DFT results

Calculations on a (100) slab of intermetallic Au₂Pd₃Sn₂ (C2/m) (9.0 Å thick film) with WC yield a work function φ of 4.71 eV.
Calculations on the (10-10) surface of Mg6PtGa2 (P-62m) (20.1 Å film) with r2SCAN+D3(BJ) yield an E_surf of 1.11 J m-2.
Calculations on a (100) slab of intermetallic HfPt₈ (I4/mmm) (12.6 Å thick film) with PET-MAD-S 1.6 (machine-learned potential) yield an E_surf of 2.22 J m-2.
With optB86b-vdW, we obtain for Au substituting for Pd in VPdNi4 (F-43m) (1 in 4) (remark: doubtful: it includes the strain energy of another functional's geometry) a substitutional energy of 0.21 eV.
With DFT (PBEsol), we obtain for a neutral tantalum vacancy (13-fold site) in tantalum antimonide Ta₅Sb₄ (I4/m) (supercell of 27 atoms, under antimony-rich conditions) a formation energy of 1.60 eV.
Calculations on a (10-10) film of intermetallic Sr₂RhGa₆ (film thickness ~10 Å, plane indexed on the ordered lattice, Al replacing the outermost Ga atoms) with DFT (PBEsol) yield an electronic density of states near the Fermi level (within about 0.2 eV) of 0.455 states/eV per atom.
Calculations on an iron substitutional on manganese in sodium manganese titanium sulfide Na₂MnTiS₄ (P2/m) (site fraction 1/4) with DFT (r2SCAN) yield an a-axis lattice constant of 6.366 Å, a b of 3.595 Å, a c-axis lattice parameter of 6.849 Å, an average of the 6 shortest interatomic distances from the doping site of 2.510 Å and a change in cell volume per atom of -0.614 %.
Calculations on the calcium chromium fluoride CaCrF₅ (C2/m) with DFT (r2SCAN) yield a largest single-site spin moment (m_max) of 2.833 μB.
With optB88-vdW, we obtain for a nitrogen substitutional on oxygen in strontium silver oxide SrAgO₂ (P4/mmm) (site fraction 1/16) (remark: doubtful: it includes the strain energy of another functional's geometry) a substitutional energy of 4.32 eV.
Calculations on a zinc substitutional on aluminum in intermetallic Fe₇Al (I4/mmm) (site fraction 1/4) with PET-OMat-S (machine-learned potential) yield a substitutional energy of 1.06 eV.
Calculations on a (101) slab of zirconium gallium silicide Zr₄GaSi (P4/mcc) (4.1 Å thick film) with r2SCAN+SOC yield an electronic density of states near the Fermi level (within about 0.2 eV) of 1.330 states/eV per atom.
Calculations on a neutral aluminum vacancy (site 2 of 6) in Al₆As₅Sb (Pm) (supercell of 24 atoms) with AM05 (remark: doubtful) yield a total spin magnetic moment of the cell of 0.050 μB and a largest single-site spin moment (m_max) of 0.004 μB.
Calculations on a neutral silicon vacancy (site 3 of 3) in silica (P1) (supercell of 48 atoms, under oxygen-rich conditions) with DFT (PBEsol) (remark: doubtful: two programs disagree under PBEsol) yield a formation energy of 3.30 eV.
Calculations on the (001) surface of SiSn (Fmmm) (11.0 Å film, hydrogen-capped) with hybrid DFT (HSE06) yield a calculated lowest direct bandgap of 0.498 eV.
Calculations on Cl substituting for C in Nb2CN (P63/mmc) (1 in 8) with SCAN+rVV10 yield an electronic density of states near the Fermi level (within about 0.4 eV) of 0.389 states/eV per atom.
With DFT (r2SCAN), we obtain for CeNi2 (Fd-3m) an electronic density of states near the Fermi level (within about 0.4 eV) of 2.027 states/eV per atom.
With vdW-DF-cx, we obtain for the (001) surface of HfTaSi (I4/mmm) (14.5 Å film) a work function φ of 3.46 eV.
Calculations on Fe3Nb3SO11 (P1) (middle pair) with DFT (PBEsol) (remark: not the ground state) yield an a-axis lattice constant of 7.744 Å, a b of 7.919 Å, a c-axis lattice parameter of 8.772 Å and a shortest S–S distance of 3.172 Å.
With DFT (PBEsol), we obtain for a (110) film of intermetallic Ti₂NbCo (film thickness ~8 Å, plane indexed on the ordered lattice, Ni replacing the outermost Co atoms) an electronic density of states near the Fermi level (within about 0.2 eV) of 1.303 states/eV per atom.
With revM11, we obtain for Cs2PbCl6 (P-3) (remark: doubtful) a calculated widest band gap in the vicinity of the Fermi level of 7.484 eV.
With HISS+SOC, we obtain for the (100) surface of IrPdGe2 (Pmn21) (7.3 Å film) (remark: doubtful: it includes the strain energy of another functional's geometry) an E_surf of 1.77 J m-2.
With DFT (PBEsol), we obtain for Sr3PdGa3 (P-1) an electronic density of states near the Fermi level (within about 0.4 eV) of 0.723 states/eV per atom.
Calculations on an antimony substitutional on phosphorus (site 3 of 3) in Al₄NP₃ (R3m) (site fraction 1/12) with DFT (PBEsol) yield a substitutional energy of 2.02 eV.
Calculations on ST12 germanium with hybrid DFT (HSE06) yield a calculated widest band gap in the vicinity of the Fermi level of 0.936 eV and a calculated HOMO-LUMO gap of 0.936 eV.
Calculations on a (100) slab of AsFSrZn (P4/nmm) (8.1 Å thick film) with hybrid DFT (HSE06) yield a calculated bandgap of 1.64 eV.
Calculations on a zinc substitutional on thallium (site 2 of 2) in lanthanum scandium thallium selenide LaScTl₂Se₄ (P2/m) (site fraction 1/8) with hybrid DFT (HSE06) yield a calculated widest band gap in the vicinity of the Fermi level of 0.740 eV, a calculated HOMO-LUMO gap of 0.657 eV, a total spin magnetic moment of the cell of 1 μB and a largest single-site spin moment (m_max) of 0.245 μB.
With hybrid DFT (HSE06), we obtain for ordered CaY₂Hf₀.₅Ti₀.₅P₄ (C2/m) an electronic density of states near the Fermi level (within about 0.4 eV) of 0.106 states/eV per atom.
Calculations on a (100) slab of intermetallic BaCa₃Pd (I4mm) (5.7 Å thick film) with DFT (r2SCAN) yield an average distance from each atom to its closest neighbor of 2.821 Å, a geometric slab thickness excluding atomic radii of 4.141 Å and a minimum distance between any two atoms of 2.699 Å.
With hybrid DFT (HSE06), we obtain for a neutral Nb vacancy in Nb2FeB2 (P4/mbm) (30-atom cell, from the pure elements) (remark: doubtful: it includes the strain energy of another functional's geometry) a formation energy of 5.46 eV.
Calculations on a vanadium substitutional on hafnium (11-fold site) in intermetallic Hf₃NbAl₂ (P-3m1) (site fraction 1/18) with DFT (r2SCAN) yield an electronic density of states near the Fermi level (within about 0.4 eV) of 0.739 states/eV per atom.
Calculations on a zirconium substitutional on niobium (14-fold site) in ordered Ta₀.₅Nb₀.₅W₁.₇₅Mo₀.₂₅ (P3m1) (site fraction 1/6) with hybrid DFT (HSE06) yield a substitutional energy of 0.93 eV.
Calculations on the (0001) surface of Mg2CoSn (P63/mmc) (8.6 Å film) with DFT (PBEsol) yield an electronic density of states near the Fermi level (within about 0.2 eV) of 0.474 states/eV per atom.